First-principles data

Ba5SrTa2N6 in Amm2 by HSE06 => mass density 6.375 g/cm3, average nearest-neighbour interatomic distance 2.289 Å, length of lattice vector a 5.865 Å, lattice parameter b 9.376 Å, lattice parameter c 11.56 Å, mean nearest-neighbour (NN) distance of strontium for a coordination number of 4 2.887 Å
Bi4As2S3 in P-3m1, Te_S (3-fold site), 1 of 12 replaced by rVV10 => theoretical largest gap near EF 0.279 eV, theoretical energy gap between occupied and unoccupied states 0.279 eV
Ti6MnP2 in P31m, vanadium-on-Ti substitution (12-fold site), 1 of 18 replaced by r2SCAN-L => near-Fermi-level density of states (DOS, window half-width ≈ 0.4 eV) 0.990 states/eV per atom
TiMn2Pt in P4/mmm, Zr substituting for Ti, 1 in 8 by PBEsol+DMFT => largest lasting magnetic moment of any d shell in the paramagnetic regime 3.101 Bohr magnetons, largest unscreened (instantaneous) d-shell local moment 3.374 Bohr magnetons
CrPt5 in Cmmm, (010) surface, 5.8 Å film by r2SCAN => theoretical band gap 0.00 eV
Ta6WMo in I4/mmm by SevenNet-l3i5 (machine-learned potential) => heat of formation -0.06 eV per atom
Sr5Si4 in C2/m, (0 1 0) surface plane, film thickness 4.8 Å by PBEsol => E_surf 0.73 J m⁻²
PtCu2Al2 in P3m1 by PBEsol => elastic stiffness c33 291.0 GPa, elastic stiffness c44 48.37 GPa, polycrystalline Poisson's ratio ν (Hill average) 0.320, longitudinal sound velocity vl (polycrystalline) 5.009 km/s, transverse acoustic velocity vT in polycrystalline form 2.578 km/s, θD from the mean sound velocity 352.3 K